Calculated properties

tetragonal ZnMnGa4Se8 (zinc manganese gallium selenide) (space group P-4) / r²SCAN+rVV10 / rms displacement along one axis at 0 K (Zn) 0.049 Å / rms displacement along one axis at 0 K (Mn) 0.050 Å / rms displacement along one axis at 0 K (Ga) 0.044 Å / rms displacement along one axis at 0 K (Se) 0.043 Å
triclinic Li2NiW2O8 (lithium nickel tungsten oxide) (space group P-1) / r²SCAN+U / magnetic moment 0.00 μB/atom
tetragonal MgCdSn2As4 (magnesium cadmium tin arsenide) (space group I-4), at 600 K / r²SCAN+rVV10 / frequency below which heat is carried (50%) 30 cm-1 / frequency below which heat is carried (90%) 77 cm-1
CaNb2Ru3 (space group P4/mmm) / r2SCAN / plasma energy 2.4 eV / root mean square Fermi speed 0.34 ×10⁶ m/s / coupling weighted logarithmic mean phonon energy 18 meV / coupling weighted root mean square phonon energy 21 meV / lambda times mean square phonon energy 97 meV² / phonon energy below which half of lambda lies 19 meV